Compound, Symmetry, Case, Method, Remark, Result, measured
Cd2Zn2S3Te, "Pm, No. 6", "substitutional Ga impurity at the Zn site (next to 3 S and 1 Te), 1-in-8 replacement", r2SCAN, -, computed maximum bandgap in the neighbourhood of the Fermi energy 0.794 eV; computed HOMO-LUMO energy gap ΔE_HL 0.000 eV, -
CaIn2SnO6, "R3, No. 146", -, HSE06, -, computed maximum bandgap in the neighbourhood of the Fermi energy 3.321 eV; computed HOMO-LUMO energy gap ΔE_HL 3.321 eV, -
CsBiNb2O7, "Pmc21, No. 26", "substitutional P impurity at the O site (site 4 of 4), 1-in-28 replacement", rSCAN, -, computed maximum bandgap in the neighbourhood of the Fermi energy 0.828 eV; computed HOMO-LUMO energy gap ΔE_HL 0.828 eV, -
ordered Hf0.75Zr0.25O2, "Pm, No. 6", "substitutional P impurity at the O site (site 2 of 8), 1-in-16 replacement", DD-RSH-CAM, doubtful, computed maximum bandgap in the neighbourhood of the Fermi energy 2.095 eV, -
In3P2As, "Pm, No. 6", "substitutional Sb impurity at the P site (site 3 of 4), doped with 6.25% antimony", HSE06, -, computed maximum bandgap in the neighbourhood of the Fermi energy 0.953 eV; computed HOMO-LUMO energy gap ΔE_HL 0.953 eV, -
andalusite (Al2SiO5), -, "substitutional As impurity at the Al site (5-fold site), 1-in-16 replacement", LDA, -, computed maximum bandgap in the neighbourhood of the Fermi energy 3.113 eV; computed HOMO-LUMO energy gap ΔE_HL 3.113 eV, "undoped Al2SiO5 (andalusite, Pnnm): band gap = 9.2 eV (300 K, normal-incidence specular reflectance)"
stannite Cu2ZnGeTe4, -, -, SCAN0, doubtful, computed maximum bandgap in the neighbourhood of the Fermi energy 1.082 eV; computed HOMO-LUMO energy gap ΔE_HL 1.082 eV, -
Ga3Al3AsSb5, "P3m1, No. 156", "neutral Ga on the Al site (site 3 of 3), supercell size: 36 atoms", r2SCANh, -, computed maximum bandgap in the neighbourhood of the Fermi energy 0.824 eV; computed HOMO-LUMO energy gap ΔE_HL 0.824 eV, -
Zn2InPN4, "Pmn21, No. 31", -, GAM, -, computed maximum bandgap in the neighbourhood of the Fermi energy 1.768 eV; computed HOMO-LUMO energy gap ΔE_HL 1.768 eV, -
Ag3VS3Se, R3m, "neutral Ag vacancy, 32-atom cell", r2SCAN, -, computed maximum bandgap in the neighbourhood of the Fermi energy 0.810 eV; computed HOMO-LUMO energy gap ΔE_HL 0.000 eV, -
In5GaP5Sb, "Pmm2, No. 25", -, HSE06, -, computed maximum bandgap in the neighbourhood of the Fermi energy 0.771 eV; computed HOMO-LUMO energy gap ΔE_HL 0.771 eV, -
TiSn3S2Se6, "P3m1, No. 156", "substitutional Zr impurity at the Ti site, 1-in-4 replacement", HSE06+D3(BJ), -, computed maximum bandgap in the neighbourhood of the Fermi energy 0.761 eV; computed HOMO-LUMO energy gap ΔE_HL 0.761 eV, -